Calculated properties

Compound; Symmetry; Case; Method; Ionisation energy [eV]; lab value
rock-salt PbTe (001); Fm-3m; 6.4 Å slab; LAK; 4.46; PbTe (Fm-3m): ionisation energy = 5 eV (photoemission threshold)
β-Si3N4 (0001); P63/m; 7.3 Å slab; RPBE; 5.46; -